DFT results

Task: estimate the rev-vdW-DF2 result for NH2NH adsorbed on Rh(111) precovered with 2.5 Me-amd per nm² (1.57 nm² cell, Me-amd: N,N'-dimethylacetamidinate).
Answer: d_min(N–Rh), adsorbate N to surface Rh 2.07 Å, d(N–H) in the adsorbate 1.03 Å and length of the N–N bond in the adsorbed state 1.44 Å